Simulation summary

At the HSE06 on r2SCAN geometries level, InAs (F-43m) (under uniaxial tension along [221], all other stress components relaxed) (remark: on a coarse k-mesh that may miss the band edges) shows an Eg at σ_max(r2SCAN) of 0.22 eV.

At the r2SCAN meta-GGA level, an ordered substitutional alloy with As occupying 1/16 of the Ge sites in Ge (Fd-3m) (neutral Ge15As supercell, space group F-43m, uniaxial tension along [111], all other stress components relaxed) (remark: on a k-mesh that may miss the band edges) shows a calculated HOMO–LUMO gap under 12.5% tensile strain (zero if the dopant introduces carriers) of 0.00 eV, a calculated HOMO–LUMO gap under 15% tensile strain (zero if the dopant introduces carriers) of 0.00 eV, a calculated HOMO–LUMO gap under 17.5% tensile strain (zero if the dopant introduces carriers) of 0.00 eV, a calculated HOMO–LUMO gap under 20% tensile strain (zero if the dopant introduces carriers) of 0.00 eV and a calculated HOMO–LUMO gap under 22.5% tensile strain (zero if the dopant introduces carriers) of 0.00 eV.

At the r2SCAN meta-GGA level, decohesion between adjacent (100) planes in CdSe (F-43m) (split across an interplanar gap of 1.53 Å, exposing selenium on one face and cadmium on the opposite face) (remark: on a k-mesh that may miss the band edges) shows a calculated Eg (rigid opening δ = 1.05 Å) of 0.00 eV, a calculated Eg (rigid opening δ = 1.4 Å) of 0.00 eV, a calculated Eg (rigid opening δ = 1.9 Å) of 0.00 eV, a calculated Eg (rigid opening δ = 2.6 Å) of 0.00 eV and a calculated Eg (rigid opening δ = 3.6 Å) of 0.00 eV.

At the HSE06 on r2SCAN geometries level, an ordered substitutional alloy with Si occupying 1/8 of the P sites in InP (F-43m) (neutral In8P7Si supercell, space group F-43m, (111)[11-2] shear, all other stress components relaxed) (remark: on a coarse k-mesh that may miss the band edges) shows an energy gap Eg at the strain where the r2SCAN stress is largest (top of the filled states to bottom of the empty states, vanishing if the solute adds free electrons or holes) of 0.00 eV.

According to r2SCAN meta-GGA, cleavage on the (10-10) plane of ZnS (P63mc) (wurtzite structure, cut between atomic planes 2.20 Å apart, with Zn and S outermost on both sides) (remark: on a k-mesh that may miss the band edges) has a calculated Eg (rigid opening δ = 1.4 Å) of 2.10 eV, a calculated Eg (rigid opening δ = 1.9 Å) of 1.94 eV, a calculated Eg (rigid opening δ = 2.6 Å) of 1.85 eV and a calculated Eg (rigid opening δ = 3.6 Å) of 1.84 eV.

At the HSE06 on r2SCAN geometries level, SiC (P6_3mc) (wurtzite-type, stretched along [10-10] with transverse and shear stresses relaxed to zero) (remark: on a coarse k-mesh that may miss the band edges) shows an Eg at σ_max(r2SCAN) of 1.73 eV.